Relaxed structures from a DFT study of an In vacancy near the interface of HfO2 on In-terminated InAs(001)

They can include metastable forms and reference structures, such as a clean host or a free molecule. Learned potentials proposed many of the starting structures, and made any amorphous part.

A periodic cell (As40H2Hf42In47O95, charge -1), relaxed in r2SCAN:
226
Lattice="12.2171 0 0 0 12.2171 0 -0.5656 0.4822 28.2393" pbc="T T T"
In 5.919 9.345 0.02
In 11.851 2.906 0.301
O 0.946 0.232 0.425
In 5.896 3.182 0.381
In 8.699 6.744 0.406
In 9.196 11.887 0.439
In 3.105 5.849 0.606
As 0.923 11.028 1.53
As 4.351 1.381 1.553
As 4.424 7.892 1.726
As 10.636 7.891 1.672
As 10.272 1.616 1.849
As 1.188 4.556 1.787
As 7.352 4.92 1.761
As 7.28 10.81 1.8
In 2.884 9.679 2.986
In 2.962 3.007 3.097
In 12.021 6.286 3.249
In 8.966 9.299 3.213
In 5.888 0.309 3.311
In 8.859 3.359 3.294
In 11.89 0.17 3.409
In 5.87 6.407 3.381
As 1.375 7.971 4.601
As 4.276 4.753 4.72
As 1.332 1.702 4.788
As 10.489 4.784 4.815
As 4.403 10.914 4.812
As 7.426 1.776 4.867
As 7.477 7.85 4.867
As 10.371 10.836 4.875
In 2.802 6.371 6.214
In 2.822 0.167 6.328
In 5.824 3.304 6.318
In 12.049 3.251 6.319
In 12.026 9.313 6.277
In 8.913 0.206 6.396
In 8.961 6.282 6.371
In 5.905 9.378 6.351
As 4.356 7.814 7.833
As 10.522 1.711 7.859
As 4.31 1.751 7.862
As 7.374 4.795 7.876
As 1.296 4.865 7.851
As 10.502 7.819 7.869
As 1.332 10.82 7.856
As 7.422 10.872 7.945
In 8.972 3.27 9.323
In 5.828 0.207 9.378
In 2.807 3.312 9.388
In 5.857 6.328 9.424
In 2.862 9.314 9.419
In 8.982 9.299 9.45
In 12.011 12.336 9.367
In 12 6.346 9.466
As 7.431 1.744 10.799
As 1.265 1.72 10.867
As 10.398 4.827 10.94
As 4.395 10.835 10.947
As 4.286 4.862 10.981
As 7.394 7.81 11.01
As 1.322 7.861 11.041
As 10.619 10.739 10.965
In 8.903 12.276 12.193
In 5.963 3.334 12.31
In 11.904 3.217 12.372
In 2.806 12.393 12.356
In 8.897 6.299 12.594
In 2.778 6.355 12.645
In 5.95 9.391 12.597
In -0.037 9.39 12.757
As 4.491 1.684 13.675
As 10.205 1.704 13.73
As 1.235 4.595 14.018
As 7.734 10.794 13.966
As 7.323 4.708 14.132
As 10.573 7.662 14.164
As 4.286 7.983 14.179
As 1.501 11.097 14.234
In 6.007 12.361 15.129
In 11.802 0.457 15.325
In 3.087 3.175 15.251
In 8.512 2.736 15.514
In 11.516 5.541 15.521
In 5.583 6.122 15.504
In 9.47 9.373 15.822
In 3.228 9.751 15.967
O 10.062 4.145 16.14
O 3.91 4.923 16.075
O 11.079 10.817 16.061
O 5.135 10.843 16.255
O 6.672 1.711 16.459
O 2.723 1.729 16.635
O -0.144 2.024 16.799
H 8.144 9.354 16.919
O 9.421 1.705 17.192
O 1.567 9.29 17.326
O 10.864 8.386 17.552
O 11.784 5.378 17.694
O 5.607 6.362 17.657
O 8.423 6.562 17.653
Hf 10.706 3.239 17.847
O 4.117 9.078 17.84
Hf -0.252 10.161 17.767
Hf 1.451 1.725 18.055
Hf 3.855 5.313 18.089
Hf 5.662 10.389 18.219
Hf 5.829 1.825 18.301
O 4.696 3.379 18.326
O 0.777 11.969 18.311
Hf 10.234 6.732 18.5
O 7.515 11.42 18.537
O 4.884 12.304 18.538
O 2.271 3.942 18.564
O 10.103 10.906 18.627
O 2.295 6.571 18.713
Hf 9.069 0.512 18.812
Hf 7.074 6.824 19.009
O 6.901 8.905 19.021
O 9.738 4.616 19.149
Hf 2.57 8.701 19.119
O 0.099 3.108 19.234
O 7.55 2.04 19.279
Hf 0.756 5.178 19.473
O 10.024 2.139 19.646
O 2.595 1.343 19.705
O 0.464 9.626 19.688
Hf 8.621 9.98 19.751
O 2.882 10.623 19.801
O 9.01 7.778 19.863
O 11.759 6.9 19.95
O 7.227 5.082 20.078
O 4.365 5.151 20.056
O 4.326 7.959 20.225
Hf 3.475 3.244 20.26
Hf 8.473 3.513 20.335
O 5.325 10.475 20.284
O 5.048 1.912 20.455
Hf 1.202 11.525 20.459
Hf 4.218 12.15 20.514
O 11.709 12.557 20.592
O 8.971 11.864 20.76
O 2.147 4.923 20.999
O 1.831 7.869 21.137
Hf 11.514 2.384 21.151
O 10.214 9.534 21.216
Hf -0.068 8.433 21.287
O -0.29 4.593 21.399
Hf 3.467 6.532 21.434
O 6.872 7.313 21.476
Hf 5.622 8.931 21.553
O 7.675 9.768 21.738
O 1.186 2.562 21.895
O 2.599 12.243 21.86
O 6.961 3.283 22.034
O 9.744 3.268 21.966
O 8.872 5.845 22.04
Hf 8.881 7.95 22.008
O 5.782 12.347 21.95
Hf 10.527 11.524 22.107
O 0.379 10.477 22.163
O 3.707 2.924 22.303
Hf 6.897 5.297 22.316
O 4.995 5.595 22.516
Hf 5.488 1.968 22.628
O 10.856 7.407 22.615
O 11.184 1.153 22.765
Hf 10.537 5.066 22.832
O 4.276 8.03 22.823
Hf 1.399 4.518 22.903
Hf 2.252 1.505 23.31
O 2.735 5.905 23.329
O 5.594 10.107 23.32
Hf 7.153 11.421 23.263
O 9.033 12.283 23.496
O 0.061 5.645 23.891
O 10.78 10.534 23.944
O 8.642 8.002 23.979
O 6.631 1.04 24.135
O 4.031 1.066 24.119
O 11.143 3.474 24.146
Hf 9.955 1.853 24.221
O 6.868 5.336 24.338
O 1.856 3.272 24.381
Hf 4.568 6.181 24.426
Hf 0.655 10.568 24.385
O 2.699 10.469 24.465
O 1.107 12.614 24.531
Hf 4.238 9.251 24.622
O 9.815 5.648 24.691
O 0.377 8.536 24.65
Hf 10.636 7.735 24.784
O 8.395 2.936 24.935
O 7.788 10.483 25.015
O 5.805 7.824 25.118
O 3.202 7.623 25.247
O 4.217 4.549 25.413
O 10.77 0.884 25.695
Hf 7.582 8.521 25.709
Hf 9.754 11.192 25.724
Hf 11.618 4.704 25.759
Hf 8.212 4.79 25.862
Hf 6.906 1.749 26.015
Hf 3.712 12.265 25.97
Hf 1.324 7.372 26.113
O 9.808 9.036 26.07
O -0.233 10.938 26.203
Hf 2.639 3.769 26.327
O 1.339 5.312 26.303
O 11.517 6.733 26.253
O 4.742 10.386 26.306
O 2.58 1.778 26.458
O 8.259 0.513 26.62
Hf 0.706 0.769 26.645
O 8.128 6.668 26.619
O 5.278 0.983 26.8
O 0.246 2.977 26.836
O 6.841 3.586 26.99
O 10.018 4.326 26.994
O 2.173 11.644 26.995
H 2.932 6.997 27.288
O 0.938 8.452 27.657
O 7.082 8.829 27.671
O 9.882 11.039 27.758
In 11.549 9.707 28.012
O 3.458 4.48 28.066

A periodic cell (As40H2Hf42In47O95, charge +3), relaxed in HSE06:
226
Lattice="12.2171 0 0 0 12.2171 0 -0.5656 0.4822 28.2393" pbc="T T T"
In 5.841 9.463 0.012
In 11.816 3.04 0.23
In 8.652 6.825 0.4
In 9.334 11.934 0.378
As 2.752 0.019 0.829
In 2.715 6.645 0.767
As 7.242 4.897 1.568
As 10.631 8.001 1.586
As 1.084 4.797 1.684
As 7.367 10.834 1.702
As 10.425 1.593 1.819
As 4.496 8.091 1.896
As 1.316 10.613 1.978
In 8.808 3.292 3.128
In 8.999 9.289 3.237
In 12.021 0.069 3.337
In 11.802 6.34 3.266
In 5.886 6.353 3.303
In 2.466 3.55 3.482
In 2.852 9.278 3.562
In 6.167 12.113 3.594
As 1.287 1.671 4.827
As 7.41 1.79 4.823
As 10.347 4.73 4.759
As 4.337 4.793 4.796
As 7.449 7.826 4.817
As 10.419 10.847 4.842
As 1.238 7.691 4.874
As 4.357 10.893 4.978
In 11.931 3.239 6.332
In 8.936 0.175 6.39
In 5.817 3.245 6.39
In 2.782 6.245 6.441
In 8.908 6.272 6.371
In 5.946 9.308 6.435
In 11.969 9.306 6.368
In 2.825 0.241 6.464
As 10.476 1.688 7.878
As 1.227 4.739 7.925
As 7.356 4.781 7.88
As 4.355 7.789 7.888
As 10.454 7.774 7.888
As 1.32 10.818 7.867
As 7.453 10.848 7.946
As 4.329 1.755 7.956
In 8.947 3.264 9.354
In 11.992 12.315 9.393
In 5.857 12.372 9.418
In 2.775 3.267 9.491
In 5.852 6.291 9.473
In 11.968 6.318 9.496
In 2.85 9.31 9.453
In 8.976 9.266 9.49
As 7.432 1.718 10.811
As 1.241 1.665 10.908
As 4.278 4.836 11.007
As 10.385 4.798 10.957
As 1.31 7.835 11.025
As 7.395 7.774 11.023
As 10.62 10.705 10.969
As 4.401 10.806 10.96
In 8.934 12.27 12.188
In 5.962 3.302 12.324
In 11.899 3.198 12.39
In 2.804 12.35 12.376
In 2.766 6.347 12.645
In 8.903 6.28 12.616
In 5.938 9.334 12.599
In -0.032 9.349 12.762
As 4.47 1.669 13.668
As 10.218 1.679 13.739
As 7.694 10.809 13.922
As 1.234 4.593 14.004
As 7.33 4.68 14.124
As 10.568 7.658 14.167
As 4.284 7.947 14.174
As 1.504 11.045 14.23
In 5.976 12.357 15.126
In 3.079 3.175 15.236
In 11.824 0.421 15.307
In 8.538 2.732 15.504
In 11.531 5.543 15.513
In 5.578 6.079 15.48
In 9.406 9.479 15.665
In 3.241 9.713 15.957
O 11.077 10.798 16.046
O 10.106 4.127 16.123
O 3.914 4.898 16.085
O 5.137 10.817 16.235
O 6.684 1.691 16.436
O 2.745 1.739 16.626
O -0.131 1.965 16.8
H 8.253 9.325 16.93
O 9.424 1.714 17.194
O 1.597 9.272 17.316
O 5.641 6.33 17.632
O 8.47 6.533 17.639
O 10.937 8.35 17.602
O 11.812 5.359 17.695
Hf -0.253 10.105 17.735
Hf 10.735 3.22 17.824
O 4.142 9.047 17.834
Hf 1.475 1.683 18.037
Hf 3.894 5.303 18.09
Hf 5.689 10.36 18.185
Hf 5.857 1.814 18.272
O 0.825 11.939 18.313
O 4.731 3.377 18.354
Hf 10.269 6.712 18.492
O 7.549 11.396 18.531
O 4.927 12.285 18.514
O 2.315 3.931 18.591
O 10.134 10.901 18.626
O 2.319 6.546 18.72
Hf 9.091 0.501 18.796
Hf 7.114 6.812 18.961
O 6.938 8.88 18.964
O 9.764 4.581 19.147
Hf 2.593 8.681 19.096
O 0.137 3.081 19.213
O 7.571 2.028 19.263
Hf 0.8 5.159 19.45
O 2.609 1.308 19.709
O 10.048 2.116 19.652
O 0.501 9.61 19.674
Hf 8.651 9.961 19.707
O 2.926 10.59 19.795
O 9.026 7.76 19.864
O 11.774 6.849 19.971
O 4.383 5.149 20.082
O 7.26 5.087 20.085
Hf 3.522 3.233 20.236
Hf 8.496 3.496 20.311
O 4.325 7.936 20.256
O 5.363 10.443 20.258
O 5.077 1.884 20.435
Hf 1.245 11.514 20.4
Hf 4.257 12.119 20.471
O 11.746 12.522 20.585
O 8.996 11.836 20.756
O 2.171 4.902 21.032
Hf 11.562 2.372 21.11
O 1.836 7.835 21.157
Hf -0.053 8.405 21.241
O 10.22 9.52 21.225
O -0.262 4.54 21.393
Hf 3.469 6.516 21.465
O 6.868 7.313 21.479
Hf 5.609 8.915 21.543
O 7.669 9.754 21.721
O 1.208 2.523 21.945
O 2.662 12.197 21.854
O 5.831 12.326 21.909
O 9.75 3.247 21.989
O 6.987 3.292 22.013
Hf 8.877 7.948 21.993
O 8.869 5.85 22.078
Hf 10.572 11.494 22.06
O 0.404 10.45 22.152
O 3.756 2.879 22.294
Hf 6.879 5.314 22.25
Hf 5.546 1.95 22.572
O 4.988 5.593 22.572
O 10.861 7.429 22.629
O 11.148 1.151 22.691
Hf 10.58 5.099 22.783
Hf 1.44 4.469 22.908
O 4.251 8.041 22.867
Hf 7.172 11.391 23.151
Hf 2.368 1.457 23.272
O 5.586 10.119 23.301
O 2.769 5.863 23.414
O 9.061 12.207 23.479
O 0.101 5.639 23.846
Hf 9.853 1.939 23.976
O 8.634 8.056 23.975
O 10.839 10.526 24.008
O 4.133 1.018 24.135
O 6.743 1.076 24.063
O 11.134 3.502 24.136
O 6.827 5.389 24.329
Hf 0.736 10.572 24.297
O 0.977 12.629 24.318
O 2.003 3.238 24.381
Hf 4.581 6.198 24.479
Hf 4.262 9.283 24.616
O 9.858 5.735 24.658
O 0.435 8.562 24.66
O 2.742 10.599 24.703
Hf 10.631 7.854 24.758
O 8.412 3.031 24.869
O 7.746 10.526 24.996
O 5.779 7.859 25.12
O 3.229 7.665 25.334
O 10.653 0.949 25.527
Hf 9.638 11.195 25.598
Hf 11.595 4.81 25.692
Hf 7.558 8.567 25.711
Hf 8.246 4.908 25.756
Hf 7 1.819 25.919
O 4.221 4.758 25.851
O 9.734 9.126 26.042
Hf 3.861 12.312 26.043
Hf 1.356 7.351 26.059
Hf 0.366 0.944 26.248
O 11.54 6.826 26.209
O 0.157 11.067 26.238
O 2.39 1.509 26.268
O 1.344 5.316 26.256
O 4.861 10.438 26.269
Hf 2.452 3.613 26.396
O 8.24 0.521 26.619
O 8.107 6.734 26.616
O 5.304 1.206 26.708
O 0.231 3.084 26.724
O 6.917 3.685 26.849
O 10.033 4.413 26.973
H 2.931 6.597 27.514
O 10.097 11.194 27.643
O 1.021 8.45 27.692
O 6.996 8.876 27.675
In 5.198 4.349 27.82
O 3.092 11.718 27.932
O 3.366 3.599 28.147
In -0.413 10.014 28.078
O 0.666 0.891 28.229

A periodic cell (As40H2Hf42In47O95, charge +3), relaxed in HSE06:
226
Lattice="12.2171 0 0 0 12.2171 0 -0.5656 0.4822 28.2393" pbc="T T T"
In 5.888 3.232 0.167
O 1.483 12.181 0.159
In 11.801 3.14 0.304
In 8.616 6.815 0.397
In 9.253 11.876 0.398
In 2.679 6.551 0.737
As 2.925 11.692 0.992
As 10.63 7.945 1.625
As 4.391 1.502 1.701
As 7.331 4.88 1.7
As 10.324 1.644 1.782
As 1.179 4.699 1.774
As 4.523 8.023 1.772
As 7.328 10.858 1.782
In 2.907 3.171 3.122
In 8.96 9.323 3.203
In 8.841 3.358 3.284
In 11.915 6.288 3.262
In 5.918 0.236 3.372
In 5.88 6.332 3.36
In 3.16 9.297 3.563
In 11.708 0.516 3.678
As 1.287 7.868 4.733
As 1.401 1.782 4.842
As 4.297 4.758 4.755
As 10.442 4.781 4.828
As 7.472 7.841 4.818
As 10.42 10.827 4.847
As 7.428 1.773 4.855
As 4.473 10.974 5.002
In 2.809 6.309 6.322
In 8.92 0.204 6.406
In 5.849 3.291 6.354
In 12.02 3.296 6.384
In 8.932 6.301 6.388
In 5.981 9.328 6.444
In 12.029 9.351 6.383
In 2.816 0.212 6.461
As 10.514 1.709 7.862
As 4.34 1.778 7.911
As 1.291 4.842 7.913
As 7.376 4.803 7.883
As 4.37 7.797 7.859
As 10.489 7.816 7.878
As 1.337 10.838 7.913
As 7.471 10.869 7.968
In 8.972 3.279 9.338
In 5.852 0.195 9.405
In 11.997 12.353 9.412
In 2.817 3.304 9.458
In 5.862 6.309 9.462
In 11.986 6.355 9.5
In 2.885 9.306 9.455
In 9.004 9.291 9.498
As 7.444 1.743 10.799
As 1.265 1.713 10.89
As 10.399 4.82 10.944
As 4.296 4.859 11.008
As 7.407 7.795 11.013
As 1.328 7.858 11.035
As 10.634 10.732 10.984
As 4.415 10.828 10.954
In 8.935 12.296 12.185
In 5.974 3.32 12.319
In 11.91 3.223 12.384
In 2.807 12.373 12.362
In 8.909 6.295 12.606
In 5.947 9.35 12.594
In 2.775 6.358 12.65
In -0.022 9.367 12.77
As 4.48 1.682 13.657
As 10.222 1.704 13.734
As 7.694 10.834 13.916
As 1.232 4.614 14.011
As 7.332 4.698 14.123
As 10.567 7.674 14.164
As 4.293 7.961 14.176
As 1.509 11.071 14.227
In 5.97 12.369 15.127
In 3.075 3.176 15.223
In 11.815 0.431 15.304
In 8.528 2.743 15.499
In 11.517 5.556 15.513
In 5.574 6.086 15.489
In 9.386 9.496 15.651
In 3.238 9.728 15.952
O 11.063 10.806 16.038
O 10.091 4.139 16.123
O 3.917 4.893 16.08
O 5.135 10.831 16.241
O 6.667 1.698 16.444
O 2.713 1.738 16.604
O -0.157 1.971 16.803
H 8.236 9.321 16.917
O 9.399 1.726 17.197
O 1.587 9.276 17.31
O 5.628 6.319 17.645
O 10.919 8.354 17.609
O 11.789 5.369 17.694
O 8.449 6.542 17.656
Hf -0.268 10.109 17.727
Hf 10.711 3.229 17.824
O 4.137 9.055 17.826
Hf 1.457 1.696 18.026
Hf 3.883 5.278 18.089
Hf 5.681 10.366 18.19
Hf 5.841 1.81 18.278
O 0.804 11.943 18.302
O 4.696 3.353 18.352
Hf 10.251 6.719 18.503
O 7.536 11.398 18.532
O 4.913 12.284 18.529
O 2.287 3.914 18.58
O 10.119 10.906 18.625
O 2.312 6.536 18.716
Hf 9.076 0.503 18.796
Hf 7.093 6.815 18.977
O 6.93 8.885 18.982
Hf 2.586 8.682 19.084
O 0.108 3.092 19.213
O 9.742 4.582 19.157
O 7.549 2.026 19.277
Hf 0.782 5.163 19.439
O 2.587 1.282 19.697
O 10.028 2.118 19.655
O 0.479 9.621 19.665
Hf 8.644 9.966 19.717
O 2.915 10.582 19.799
O 9.019 7.766 19.886
O 11.766 6.851 19.972
O 4.353 5.117 20.078
O 7.246 5.091 20.103
O 4.341 7.921 20.23
Hf 3.468 3.218 20.255
Hf 8.475 3.492 20.321
O 5.357 10.449 20.267
Hf 1.233 11.521 20.38
O 5.039 1.886 20.461
Hf 4.241 12.116 20.485
O 11.728 12.528 20.583
O 8.983 11.842 20.759
O 2.138 4.903 21.016
Hf 11.54 2.372 21.105
O 1.833 7.856 21.119
Hf -0.059 8.419 21.234
O 10.217 9.527 21.231
O -0.283 4.538 21.413
Hf 3.445 6.516 21.43
O 6.876 7.325 21.509
Hf 5.603 8.914 21.539
O 7.674 9.763 21.738
O 1.218 2.525 21.87
O 2.632 12.192 21.858
O 5.81 12.33 21.933
O 9.732 3.235 21.998
O 6.963 3.29 22.028
Hf 8.873 7.962 22.011
O 8.861 5.86 22.093
Hf 10.57 11.507 22.058
O 0.402 10.454 22.152
O 3.716 2.889 22.321
Hf 6.88 5.314 22.271
O 4.985 5.629 22.53
Hf 5.512 1.962 22.586
O 10.859 7.419 22.624
O 11.19 1.154 22.718
Hf 10.552 5.079 22.796
O 4.215 8.076 22.832
Hf 1.401 4.472 22.901
Hf 7.169 11.397 23.171
Hf 2.297 1.458 23.256
O 2.723 5.883 23.35
O 5.606 10.106 23.314
O 9.051 12.254 23.484
O 0.064 5.649 23.873
Hf 9.89 1.92 24.023
O 8.687 8.07 24.025
O 10.837 10.583 23.973
O 4.073 1.027 24.136
O 6.693 1.068 24.09
O 11.142 3.49 24.131
O 6.839 5.373 24.337
Hf 0.707 10.559 24.322
O 1.83 3.177 24.363
Hf 4.538 6.144 24.436
O 1.034 12.617 24.466
Hf 4.248 9.261 24.596
O 9.836 5.68 24.684
Hf 10.655 7.734 24.744
O 0.413 8.539 24.677
O 2.722 10.561 24.745
O 8.425 3.024 24.908
O 7.832 10.498 24.997
O 5.771 7.842 25.111
O 3.218 7.626 25.305
O 4.155 4.523 25.428
O 10.708 0.934 25.563
Hf 9.703 11.244 25.601
Hf 11.592 4.722 25.718
Hf 7.505 8.555 25.696
Hf 8.199 4.892 25.812
Hf 7.009 1.831 25.926
Hf 3.9 12.324 25.988
Hf 1.361 7.288 26.055
O 9.947 9.12 26.095
O 1.338 5.241 26.224
O 11.545 6.752 26.242
O 4.959 10.47 26.169
O 0.028 10.998 26.231
Hf 2.591 3.646 26.305
Hf 0.439 0.88 26.412
O 2.444 1.5 26.419
O 8.249 0.531 26.619
O 8.134 6.761 26.607
O 5.295 1.246 26.728
O 0.149 2.95 26.839
O 6.886 3.656 26.937
O 10.014 4.422 27.007
H 2.849 6.694 27.416
O 0.943 8.417 27.684
O 7.011 8.891 27.665
In 11.374 9.544 27.711
O 10.069 11.204 27.679
O 3.389 4.134 28.011
O 3.381 11.546 27.961
In 5.306 10.062 28.208

A periodic cell (As40H2Hf42In47O95, charge +2, net moment 1 μB), relaxed in HSE06:
226
Lattice="12.2171 0 0 0 12.2171 0 -0.5656 0.4822 28.2393" pbc="T T T"
In 5.921 9.513 0.047
In 11.818 3.041 0.249
In 8.663 6.815 0.415
In 9.279 11.896 0.392
As 2.722 0.021 0.833
In 2.714 6.661 0.79
As 7.248 4.895 1.586
As 10.623 8.01 1.609
As 1.12 4.771 1.703
As 10.398 1.588 1.806
As 7.305 10.936 1.779
As 4.497 8.118 1.893
As 1.31 10.608 1.995
In 5.708 0.359 3.213
In 8.791 3.263 3.183
In 8.949 9.341 3.226
In 12.007 0.084 3.33
In 11.825 6.334 3.266
In 5.869 6.368 3.297
In 2.56 3.466 3.445
In 2.881 9.318 3.602
As 1.292 1.664 4.827
As 7.361 1.73 4.788
As 10.359 4.735 4.756
As 4.349 4.794 4.802
As 7.449 7.83 4.809
As 10.418 10.849 4.838
As 1.251 7.702 4.867
As 4.423 10.953 4.919
In 8.901 0.182 6.345
In 11.939 3.237 6.322
In 2.847 0.193 6.425
In 5.866 3.237 6.358
In 2.789 6.25 6.43
In 8.911 6.276 6.358
In 11.974 9.311 6.357
In 5.943 9.35 6.383
As 10.465 1.681 7.855
As 4.329 1.758 7.919
As 1.233 4.742 7.919
As 7.361 4.788 7.88
As 4.369 7.808 7.865
As 10.456 7.779 7.882
As 1.319 10.822 7.868
As 7.452 10.853 7.937
In 8.955 3.264 9.336
In 5.85 0.167 9.389
In 2.855 9.309 9.434
In 11.986 12.325 9.375
In 2.788 3.259 9.466
In 5.85 6.302 9.453
In 11.971 6.319 9.482
In 8.972 9.274 9.475
As 7.432 1.722 10.799
As 1.245 1.667 10.897
As 4.404 10.811 10.948
As 4.282 4.836 10.995
As 10.389 4.798 10.951
As 1.316 7.836 11.017
As 7.397 7.776 11.017
As 10.62 10.71 10.962
In 8.935 12.278 12.175
In 5.963 3.303 12.313
In 11.906 3.2 12.38
In 2.806 12.351 12.364
In 2.77 6.345 12.632
In 8.906 6.281 12.604
In 5.937 9.336 12.585
In -0.032 9.351 12.746
As 4.47 1.672 13.664
As 10.223 1.68 13.735
As 7.689 10.821 13.912
As 1.234 4.597 14.004
As 7.33 4.679 14.12
As 10.568 7.662 14.162
As 4.287 7.946 14.171
As 1.509 11.043 14.224
In 5.971 12.36 15.126
In 3.077 3.175 15.233
In 11.83 0.419 15.3
In 8.541 2.733 15.498
In 11.529 5.547 15.511
In 5.578 6.077 15.48
In 9.395 9.497 15.638
In 3.242 9.709 15.954
O 11.077 10.798 16.044
O 10.108 4.128 16.124
O 3.916 4.895 16.09
O 5.138 10.817 16.239
O 6.681 1.688 16.441
O 2.743 1.741 16.628
O -0.133 1.96 16.802
H 8.27 9.32 16.927
O 9.42 1.717 17.194
O 1.599 9.271 17.317
O 5.642 6.329 17.636
O 8.47 6.529 17.643
O 10.946 8.344 17.611
O 11.813 5.357 17.698
Hf -0.255 10.102 17.734
Hf 10.735 3.219 17.823
O 4.143 9.045 17.836
Hf 1.474 1.68 18.039
Hf 3.895 5.301 18.094
Hf 5.687 10.359 18.189
Hf 5.857 1.81 18.276
O 0.827 11.936 18.315
O 4.732 3.375 18.359
Hf 10.27 6.71 18.496
O 7.548 11.395 18.53
O 4.926 12.283 18.519
O 2.316 3.93 18.595
O 10.133 10.898 18.622
O 2.319 6.546 18.72
Hf 9.091 0.499 18.795
Hf 7.115 6.811 18.965
O 6.941 8.88 18.96
O 9.763 4.578 19.149
Hf 2.593 8.679 19.098
O 0.137 3.079 19.212
O 7.571 2.026 19.266
Hf 0.8 5.156 19.452
O 2.611 1.309 19.71
O 10.048 2.113 19.652
O 0.502 9.607 19.675
Hf 8.651 9.96 19.708
O 2.926 10.588 19.797
O 9.025 7.759 19.866
O 11.774 6.846 19.976
O 4.383 5.149 20.086
O 7.26 5.086 20.088
Hf 3.522 3.23 20.241
Hf 8.494 3.495 20.313
O 4.326 7.936 20.262
O 5.363 10.44 20.263
O 5.077 1.88 20.44
Hf 1.245 11.508 20.405
Hf 4.257 12.117 20.477
O 11.749 12.521 20.586
O 9 11.835 20.749
O 2.171 4.904 21.033
Hf 11.562 2.37 21.112
O 1.836 7.834 21.158
Hf -0.052 8.405 21.246
O 10.22 9.519 21.224
O -0.264 4.536 21.392
Hf 3.471 6.515 21.472
O 6.867 7.313 21.485
Hf 5.608 8.914 21.555
O 7.669 9.755 21.726
O 1.209 2.52 21.945
O 2.662 12.195 21.856
O 5.828 12.322 21.915
O 9.747 3.246 21.988
O 6.984 3.29 22.018
Hf 8.877 7.948 21.998
O 8.871 5.849 22.076
Hf 10.571 11.493 22.064
O 0.404 10.444 22.154
O 3.755 2.88 22.296
Hf 6.882 5.311 22.264
Hf 5.542 1.945 22.58
O 4.989 5.592 22.578
O 10.863 7.429 22.63
O 11.145 1.151 22.689
Hf 10.578 5.095 22.786
Hf 1.44 4.467 22.909
O 4.251 8.04 22.875
Hf 7.168 11.388 23.168
Hf 2.365 1.454 23.282
O 5.582 10.116 23.312
O 2.768 5.861 23.414
O 9.056 12.209 23.466
O 0.098 5.634 23.844
Hf 9.844 1.935 23.975
O 8.637 8.05 23.976
O 10.837 10.532 24.004
O 4.131 1.019 24.136
O 6.74 1.072 24.069
O 11.129 3.496 24.135
O 6.833 5.387 24.333
Hf 0.728 10.568 24.312
O 0.971 12.623 24.315
O 2.002 3.238 24.378
Hf 4.579 6.198 24.487
Hf 4.265 9.284 24.641
O 9.858 5.729 24.659
O 0.433 8.557 24.67
O 2.74 10.599 24.722
Hf 10.633 7.843 24.763
O 8.406 3.027 24.868
O 7.752 10.52 25
O 5.781 7.855 25.128
O 3.225 7.664 25.336
O 10.647 0.949 25.523
Hf 9.645 11.195 25.615
Hf 11.596 4.802 25.696
Hf 7.565 8.558 25.721
Hf 8.25 4.9 25.77
Hf 6.995 1.815 25.928
O 4.223 4.757 25.854
O 9.74 9.119 26.04
Hf 1.356 7.349 26.082
Hf 3.851 12.3 26.06
O 11.541 6.815 26.215
O 0.129 11.066 26.238
Hf 0.358 0.948 26.25
O 2.381 1.511 26.258
O 1.346 5.312 26.251
O 4.866 10.435 26.286
Hf 2.456 3.612 26.398
O 8.24 0.516 26.61
O 8.116 6.727 26.619
O 5.3 1.196 26.71
O 0.229 3.083 26.723
O 6.913 3.682 26.852
O 10.033 4.408 26.973
H 2.903 6.612 27.516
O 10.079 11.191 27.65
O 1.007 8.453 27.703
O 7.02 8.869 27.675
In 5.202 4.352 27.849
O 3.063 11.732 27.926
O 3.366 3.599 28.144
In -0.435 10.008 28.107
O 0.635 0.887 28.225
